[DFT (r2SCAN)] Y3Ru2Au [P4/mmm], Cu-for-Au substitution, on 1 of 4 sublattice sites: density of states within about 0.4 eV of the Fermi level = 0.489 states/eV per atom
[hybrid DFT (HSE06)] YIn6, (100) film, about 10 Å thick, with Sn for the outermost In: density of states within about 0.2 eV of the Fermi level = 0.396 states/eV per atom
[DFT (LDA)] Cs3H2F [P-3m1], neutral interstitial Li atom, supercell size: 24 atoms, reference: pure elements (remark: doubtful: it includes the strain energy of another functional's geometry): defect formation energy = 0.50 eV
[hybrid DFT (HSE06)] Pb10S9Se [C2/m], neutral S vacancy (site 1 of 5), 40-atom cell, from the pure elements: defect formation energy = 2.25 eV
[DFT (LDA)] W2Pt6Cu3Ag [I4mm] (remark: doubtful: it includes the strain energy of another functional's geometry): energy of formation = -0.17 eV per atom
[hybrid DFT (HSE06)] KPF6 (potassium hexafluorophosphate) [R-3], O-for-F substitution, O doping level: 8.33%: calculated widest gap near the Fermi level = 4.464 eV, calculated gap between filled and empty levels = 3.853 eV, net spin moment of the cell = 1 μB, largest spin moment on one atom = 0.757 μB
[DFT (PBEsol)] Ir3Rh, (0001) thin film, thickness of about 11 Å, with substitution of the outermost Ir by Co: net moment = 0.69 μB per atom
[DFT (r2SCAN)] Sc2Pd8Zn2InGa3 [Immm]: volume = 15.5 Å³ per atom
[r2SCAN+D3(BJ)] ZrTeSe4 [P2/m]: volume = 26.8 Å³ per atom
[revTPSS] B8P2As2BiSb3 [Pm] (remark: doubtful: it includes the strain energy of another functional's geometry): energy of formation = 0.29 eV per atom
[DFT (PBEsol)] KGaPo2 [I4/mcm], (101) surface, 5.5 Å film: surface energy = 0.15 J/m²
[DFT (PBEsol)] CrRh4, (110) film, about 13 Å thick ({210} on the underlying cubic axes): density of states within about 0.2 eV of the Fermi level = 1.322 states/eV per atom, spin polarisation near the Fermi level = 14.98 %, largest spin moment on one atom = 1.742 μB
[DFT (LDA)] (10-10)-oriented KYTe2 surface [R-3m], 7.7 Å thick film: calculated band gap = 0.48 eV
[hybrid DFT (HSE06)] Ir2Cu3Al3 [P3m1]: calculated band gap = 0.00 eV
[DFT (LDA)] MgHfO3 (magnesium hafnate) [R-3]: mean electron mass = 1.95 electron masses
[r2SCAN+rVV10] TiTaW2 [Imm2]: density of states within about 0.2 eV of the Fermi level = 0.868 states/eV per atom, mean Fermi velocity = 4.300 10⁵ m/s
[hybrid DFT (HSE06)] (001)-oriented Sr3GeO surface [Pnma], 3.5 Å thick film (remark: doubtful: it includes the strain energy of another functional's geometry): surface energy = 0.67 J/m²
[DFT (PBEsol)] GeSi4C2 [Cm], Al-for-Si substitution (site 5 of 8), on 1 of 24 sublattice sites: density of states within about 0.4 eV of the Fermi level = 0.236 states/eV per atom
[PET-OMat-S (machine-learned potential)] vacancy-ordered double perovskite cesium tellurium chloride: energy of formation = -1.52 eV per atom
[r2SCAN+D3(BJ)+SOC] Pt2Pd4GeSi2 [P1], neutral antisite Pd on the Pt sublattice (3-fold site), 27-atom simulation cell: density of states within about 0.4 eV of the Fermi level = 0.213 states/eV per atom
[PBEsol+SOC] (100)-oriented SmPt2Ge2 surface [P4/nmm], 4.3 Å thick film: net moment = 1.13 μB per atom
[DFT (r2SCAN)] BaCuSe2 [P4/nmm]: energy of formation = -1.31 eV per atom
[DFT (r2SCAN)] (010)-oriented Zr4Co surface [Ibam], 12.6 Å thick film: work function = 3.44 eV
[DFT (r2SCAN)] (110)-oriented Ti2V2Mn surface [I4/mmm], 4.3 Å thick film (remark: doubtful): net moment = 0.41 μB per atom
[DFT (PBEsol)] (100)-oriented Zr2TaGe2 surface [P4/mbm], 10.4 Å thick film: density of states within about 0.2 eV of the Fermi level = 0.837 states/eV per atom
[DFT (PBEsol)] YNbSi [P4/nmm]: density of states within about 0.2 eV of the Fermi level = 1.029 states/eV per atom
[HISS] (010)-oriented Ag2Cu7Al3 surface [Imm2], 5.5 Å thick film (remark: doubtful: it includes the strain energy of another functional's geometry): surface energy = 1.65 J/m²
[SOGGA] Ti3Cu [P4/mmm]: density of states within about 0.2 eV of the Fermi level = 0.951 states/eV per atom, mean Fermi velocity = 2.133 10⁵ m/s
[MACE-MPA-0 (machine-learned potential)] CdZn5S6 [Cm], neutral S vacancy defect (site 4 of 6), supercell size: 48 atoms, reference: pure elements: defect formation energy = 3.50 eV
[DFT (r2SCAN)] YZrB4 [P6/mmm]: energy of formation = -0.86 eV per atom
[DFT (r2SCAN)] Ga2Te5 [I4/m], Re substituting for Ga, 1 in 8: substitution energy = 3.51 eV
[DFT (r2SCAN)] Zr6GaBi [Pm-3], Hf substituting for Zr, 1 in 24: lattice constant a = 5.598 Å, mean distance from the doped site to its 14 nearest neighbours = 3.246 Å, change in volume per atom = -0.131 %